We ran PBE on ScGaAl2N4 (Pm) (under biaxial strain of -1.6% in the (001) plane) and found that its calculated E_g is 3.14 eV.

We ran GLLB-SC on Cd3ZnSSe3 (Cm) (+3% biaxial strain in the (001) plane) and found that its electron band mass is 0.12 mₑ.

We ran r2SCAN on Al4O4TeSe (Cmmm) and found that its density of states within about 0.2 eV of the Fermi energy is 0.125 states/eV per atom.

When WMoO6 (P4/nmm) (under biaxial strain of -0.5% in the (110) plane) is calculated with PBE, the mean atomic volume is 14.2 A^3/atom.